Within hybrid DFT (HSE06), interstitial H near the interface of amorphous Al2O3 on β-Ga2O3(-201) (0.0 Å into the β-Ga2O3 from interface 2, bonded to 1 O at charge +1, bonded to 1 Ga at charge -1) (remark: one site in one model; a metastable level; the H stays a proton, with its electrons on the stack's own atoms; its depth differs with its charge; this method missed its lab check; includes rebonding) is found to have a vertical level above valence band of β-Ga2O3 (charge -1 to 0) of 0.79 eV, an E(q = 0, geometry of q = -1) − E(q = 0, relaxed geometry) of 2.16 eV and a configuration coordinate displacement ΔQ for the 0/-1 transition of 4.9 amu^½ Å.